optB86b-vdW predicts that FeGeSi (space group Cmmm, #65) (remark: doubtful: it includes the strain energy of another functional's geometry) has an enthalpy of formation of -0.18 eV per atom.